Computed values

Calculations on Ba$_{2}$ZnGa$_{3}$ in P6/mmm with r²SCAN yield a volume of 28.8 Å³/atom.
Calculations on silver carbonate in Pm with r²SCAN yield a formation energy of -0.79 eV/atom. As measured, Ag2CO3 (P21/m) has a formation enthalpy of -505.8 kJ/mol (298 K).
With DD-r2SCANH with spin-orbit coupling, we obtain for ZnSO4 in I-4 a theoretical band gap of 9.61 eV.
With r²SCAN, we obtain for ThZrPt$_{2}$Sn$_{2}$ in R3m a volume of 23.9 Å³/atom.
With GGA-PBE, we obtain for NaOCN in Fdd2 a bulk modulus of 13 GPa.
With derived from G0W0@HSE06, we obtain for BaPt(CN)4 in P4/mmm a widening of HSE06's gap by G0W0 of 1.59 eV.
With GGA-PBE, we obtain for Bi$_{2}$NbBr$_{2}$ in I4/mmm a theoretical band gap of 0.12 eV.
With r2SCAN+rVV10, we obtain for Ta$_{5}$S$_{2}$ in I4/mmm (spin-unpolarized) a volume of 17.0 Å³/atom.
With r2SCAN+rVV10, we obtain for Rb2GeI2Cl4 in I4/mmm a formation energy of -1.40 eV/atom.
With GGA-PBE, we obtain for Li5ScCu2 in P4/mmm a density of 2.48 g/cm³, an energy above competing phases of 29 meV/atom, a cohesive energy of 2.47 eV/atom and a states at Fermi level of 0.54 per eV per atom.
Calculations on NaCaYF$_{6}$ in P3 with HSE06 yield a theoretical band gap of 9.95 eV.
With r²SCAN, we obtain for Cs5Zr2Br2F11 in I4/mmm a net magnetic moment of 0.00 μB/atom.
With r²SCAN, we obtain for EuNbB$_{4}$ in P6/mmm a volume of 10.8 Å³/atom.
With r2SCAN+U, we obtain for Cd$_{2}$VTcO$_{6}$ in P2$_{1}$/c a largest atomic moment of 1.60 μB, a magnetisation of 0.00 T and a lead of parallel spins over the best other order of -31 meV per magnetic atom.
With r²SCAN, we obtain for Cs3BP2 in C2/c a net magnetic moment of 0.00 μB/atom.
With r2SCAN+U, we obtain for LaAcFe2O6 in R-3 a largest atomic moment of 3.92 μB, a magnetisation of 0.00 T and a lead of parallel spins over the best other order of -261 meV per magnetic atom.